Computed values

| crystal | space group | case | method | result | lab value |
|---|---|---|---|---|---|
| Al2Te3 | Cmc21 | - | HSE06 | density ρ 4.43 g/cm³; energy above the lowest-energy combination of other phases 31 meV atom⁻¹ | Al2Te3 (defect wurtzite): density = 4.5 g/cm³ |
| Tl₃Zr₆N₄ | Cmcm | no spin | r²SCAN | density ρ 9.40 g/cm³; cohesive energy of the solid 5.79 eV per atom; electronic DOS g(EF) 0.582 per eV per atom | - |
| CsLiO | P4/nmm | - | rev-vdW-DF2 | density ρ 4.81 g/cm³; energy above the lowest-energy combination of other phases 24 meV atom⁻¹ | - |
| Gd₄Hf₃O₁₂ | R3 | - | r²SCAN | density ρ 8.93 g/cm³; energy above the lowest-energy combination of other phases 58 meV atom⁻¹; cohesive energy of the solid 7.38 eV per atom | - |